SrCa3Al4Si4 in P-6m2 by isotropic Eliashberg theory in r2SCAN => isotropic Migdal–Eliashberg critical temperature 6.0 K
AcPb3 in Pm-3m, spin-orbit: if heavy by Eliashberg theory (on r2SCAN's linear response, with PBEsol's spin-orbit correction) => isotropic Migdal–Eliashberg critical temperature 7.0 K, anisotropic Eliashberg Tc (r2SCAN, with any spin-orbit correction) 7.1 K, total EPC strength 1.49, logarithmic average phonon frequency ω_log in r2SCAN, including any spin-orbit correction 5.5 meV, γ (r2SCAN, with SOC correction if any) 21.82 mJ/(mol K²), intrinsic London penetration depth from r²SCAN, with any correction for spin-orbit coupling 64 nm
Rb3Ag in P21/m by isotropic Eliashberg theory in PBEsol => isotropic Migdal–Eliashberg critical temperature 0.0 K
Y3ZrO in Pm-3m by isotropic Eliashberg theory in r2SCAN => isotropic Migdal–Eliashberg critical temperature 0.9 K
Sc3SnN in Pm-3m, spin-orbit: if heavy by Eliashberg theory (on r2SCAN's linear response, with PBEsol's spin-orbit correction) => isotropic Migdal–Eliashberg critical temperature 0.0 K, anisotropic Eliashberg Tc (r2SCAN, with any spin-orbit correction) 0.3 K, total EPC strength 0.34, logarithmic average phonon frequency ω_log in r2SCAN, including any spin-orbit correction 24.7 meV, γ (r2SCAN, with SOC correction if any) 8.83 mJ/(mol K²), λ⟨ω²⟩ (r2SCAN, with any SOC correction) 307 meV²
HfNb4Mo in Pmma, spin-orbit: if heavy by Eliashberg theory (on r2SCAN's linear response, with PBEsol's spin-orbit correction) => isotropic Migdal–Eliashberg critical temperature 11.7 K, anisotropic Eliashberg Tc (r2SCAN, with any spin-orbit correction) 12.0 K, total EPC strength 1.15, logarithmic average phonon frequency ω_log in r2SCAN, including any spin-orbit correction 12.8 meV, γ (r2SCAN, with SOC correction if any) 37.50 mJ/(mol K²), intrinsic London penetration depth from r²SCAN, with any correction for spin-orbit coupling 52 nm
Mo4ReSi3 in I4/mcm by isotropic Eliashberg theory in r2SCAN => isotropic Migdal–Eliashberg critical temperature 7.2 K
TaNbB4 in P6/mmm, spin-orbit: if heavy by Eliashberg theory (on r2SCAN's linear response, with PBEsol's spin-orbit correction) => isotropic Migdal–Eliashberg critical temperature 12.3 K, anisotropic Eliashberg Tc (r2SCAN, with any spin-orbit correction) 13.0 K, total EPC strength 0.87, logarithmic average phonon frequency ω_log in r2SCAN, including any spin-orbit correction 25.6 meV, γ (r2SCAN, with SOC correction if any) 8.26 mJ/(mol K²), intrinsic London penetration depth from r²SCAN, with any correction for spin-orbit coupling 31 nm